Calculated properties

1. trigonal AlIn5As6 (P31m, #157), keeping the AlIn5Sb6 lattice: hybrid DFT (HSE06) calculated E_gap 0.0 eV
2. PbTi2RuO6 (Fm-3m), at 8 GPa: PBEsol+DMFT highest long-lived on-site d-electron moment in the paramagnetic (PM) phase 3.802 Bohr magnetons, maximum instantaneous local moment of a d shell 3.829 Bohr magnetons
3. Se2Te (C2): M06-SX calculated direct band gap 1.648 eV
4. hexagonal Zr4C2PSe (P-6m2, #187): DFT-PBEsol (remark: without LO-TO splitting) ω_max(Γ) 536 cm⁻¹
5. tetragonal Hf4Fe3Rh (P4/mmm, #123): hybrid DFT (HSE06) (remark: doubtful) spin polarisation of the electronic states near the Fermi level 7.27 %
6. NbInF3 (Pm-3m): vdW-DF3-opt1 density of states within about 0.2 eV of the Fermi energy 1.255 states/eV per atom
7. rhombohedral LaCa6 (R-3, #148): DFT-PBEsol volume per atom 39 Å³/atom
8. tetragonal ZnSnO3 (P4/mbm, #127): DFT-PBEsol extinction coefficient k at 193 nm 1.153
9. monoclinic Fe6Ga2Al (C2/m, #12): MACE-MPA-0 (machine-learned potential) lowest optical phonon frequency at Γ (imaginary shown as negative) 35.93 cm⁻¹
10. rhombohedral CdHg2Zn2Te5 (R3m, #160): vdW-DF2 volume per atom 37 Å³/atom
11. trigonal SnTe2 (P-3m1, #164): DFT-PBEsol (remark: without LO-TO splitting) ω_max(Γ) 147 cm⁻¹
12. hexagonal OsO2F4 (P61, #169), +1.5% isotropic strain within the (0001) plane: r2SCAN+D3(BJ) (remark: without LO-TO splitting) ω_max(Γ) 1020 cm⁻¹
13. HgMg3Se3Te (P3m1): PET-OMat-S (machine-learned potential) lowest optical phonon frequency at Γ (imaginary shown as negative) 24.52 cm⁻¹
14. tetragonal TiMo5Ir2 (P-4m2, #115): hybrid DFT (HSE06) density of states within about 0.2 eV of the Fermi energy 0.556 states/eV per atom
15. cubic MnPt2Ga (Fm-3m, #225): DFT (r2SCAN) ΔEf -0.7 eV per atom
16. AgCuSe6 (C2/m), -2% biaxial strain in the (100) plane: rev-vdW-DF2 calculated E_gap 0.0 eV
17. tetragonal Cs2FeBrF6 (I4/mmm, #139), -2.4% uniaxial strain parallel to [110]: PBEsol+DMFT highest long-lived on-site d-electron moment in the paramagnetic (PM) phase 4.791 Bohr magnetons, maximum instantaneous local moment of a d shell 4.811 Bohr magnetons
18. trigonal CaCu2Se2 (P-3m1, #164): PET-OMAD-S (machine-learned potential) lowest optical phonon frequency at Γ (imaginary shown as negative) 55.70 cm⁻¹
19. WMo2Te6 (C2/m), -1.2% biaxial strain in the (001) plane: rVV10 (remark: doubtful: the average over energy may be far from the value at the Fermi level itself, and can even change the other way) density of states within about 0.2 eV of the Fermi energy 0.589 states/eV per atom
20. orthorhombic Zr2NbReS8 (Imm2, #44), +1.5% uniaxial strain parallel to [001]: r2SCAN+D3(BJ) volume per atom 20 Å³/atom
21. tetragonal CuO (P42/mmc, #131), +2.25% isotropic strain within the (110) plane: PBEsol+DMFT calculated E_gap 2.3 eV
22. rhombohedral Mg2Cd3Se3Te2 (R3m, #160), -4.5% isotropic strain within the (10-10) plane: DFT (r2SCAN) harmonic mean of the directional hole effective masses 0.327 m_0, energy relative to the unstrained structure 26.75 meV atom⁻¹, average in-plane normal stress (+ tensile, − compressive) -3.042 GPa
23. chalcopyrite AgAlSe2 (I-42d, #122), +1% biaxial (001) strain at constant perpendicular cell length: SevenNet-l3i5 (machine-learned potential) energy relative to the unstrained structure 1.687 meV atom⁻¹, average in-plane normal stress (+ tensile, − compressive) 1.043 GPa
24. MgTaPd6 (P4/mmm): rev-vdW-DF2 calculated E_gap 0.0 eV